First-principles data

Crystal; Space group; Case; experimental value; Method; Remark; Result
Ga3AsP2; Cmc21, #36; -; -; DFT-r2SCAN; doubtful: it includes the strain energy of another functional's geometry; energy of formation -0.48 eV/atom
antifluorite lithium sulfide (111) surface; Fm-3m, #225; 13.1 Å thick film; -; DFT (LDA); -; ionization energy 4.80 eV
ZrO2 (zirconia); P42/nmc, #137; point defect Nb_Zr, site fraction 1/8; undoped ZrO2 (tetragonal, P42/nmc): band gap = 5.8 eV; HSEsol; -; "calculated widest gap near the Fermi level 3.278 eV; calculated gap between filled and empty levels 1.492 eV; net spin moment of the cell 1 μB; largest spin moment on one atom 0.769 μB"
ScTiN2 (010) surface; Pmmn, #59; 6.6 Å thick film; -; DFT (LDA); -; work function 3.06 eV
monoclinic sodium hydroxide; -; point defect Ba_Na, 12.5% Ba doping; -; DFT-r2SCAN; doubtful; "net spin moment of the cell 0.125 μB; largest spin moment on one atom 0.001 μB"
ordered Ta0.5Nb0.5C; R-3m, #166; neutral point defect V_C, 28-atom supercell, elemental reference states; -; DFT (LDA); -; defect formation energy 0.32 eV
LiGaSSe; Pmn21, #31; -; -; DFT-PBE; -; mean electron mass 0.26 m_e
Y2ClF; R3m, #160; -; -; DFT (LDA); -; "density of states within about 0.2 eV of the Fermi level 1.722 states/eV per atom; mean Fermi velocity 1.230 10⁵ m/s"
SnO2 (tin dioxide); P3121, #152; (0001) surface, 8.3 Å thick film; bulk SnO2 (P42/mnm): band gap = 3.5 eV (approximate); DFT-HSE06; -; calculated smallest direct gap 3.398 eV
Ti2CTe2; I4/mmm, #139; atomically thin sheet, layer count 2; -; DFT (LDA); -; calculated band gap 0.00 eV
CsTlPb2F6; R3, #146; neutral point defect V_Pb (site 1 of 2), 30-atom supercell, elemental reference states; -; DFT-r2SCAN; doubtful: it includes the strain energy of another functional's geometry; defect formation energy 4.51 eV
Cd3HgTe4; Pm-3m; -; -; DFT (LDA); -; energy of formation -0.21 eV/atom
CoCuAl2; P4/mmm, #123; neutral point defect Cu_Co, 32-atom supercell, elemental reference states; -; SevenNet-0 (machine-learned potential); -; defect formation energy 0.84 eV
ZrSnSeS3; -; atomically thin sheet; -; DFT-PBE; -; work function 5.94 eV
CaCl2-type germanium dioxide; -; point defect N_O, -1% (100) epitaxial strain, dopant fraction 1/16; -; HSEsol; -; "calculated gap between filled and empty levels 2.818 eV; net spin moment of the cell 1 μB; largest spin moment on one atom 0.626 μB"
Zr2Ni2In; P4/mbm, #127; -; -; DFT-PBE; -; "lattice constant a 7.222 Å; lattice constant c 3.343 Å; density 7.899 g/cm³; mean distance to the nearest neighbour 2.670 Å; shortest distance between two atoms 2.549 Å"